First-principles data

Crystal & System & Theory & Remark & Length of the hop over the barrier [Å] & Largest net move of an atom of the glass in the hop over the barrier [Å] & Barrier of that single hop from its shallower side (at coarser settings) [eV] & Barrier of that single hop from its deeper side (at coarser settings) [eV] \\
\hline
amorphous SiOₓ with x = 1.75 (modelled as Si40O70) & one H2O molecule, at one cell's bottleneck, in a ring of 10 Si and 9 O atoms, centred 2.03 Å from the nearest atom of the undisturbed glass, closest contact H to O 1.68 Å & r2SCAN+rVV10 & the glass is a bond-switching model & 5.1 & 0.1 & 0.72 & 0.75 \\
glassy Na2Si2O5 & one H2O molecule, at one cell's bottleneck, in a ring of 4 Na, 2 Si and 6 O atoms, centred 0.4 Å from the nearest atom of the undisturbed glass, closest contact H to O 1.60 Å & r2SCAN+rVV10 & a learned potential made the glass; bonds of the glass change; for the intact gas, which may also react with the glass; a lower path may be missing & 3.9 & 2.1 & 0.55 & 1.27 \\
glassy TiSi2O6 & one He atom, at one cell's bottleneck, in a ring of 3 Ti, 3 Si and 6 O atoms, centred 2.26 Å from the nearest atom of the undisturbed glass, closest contact He to O 2.40 Å & r2SCAN+rVV10 & a learned potential made the glass & 5.1 & 0.1 & 0.22 & 0.29 \\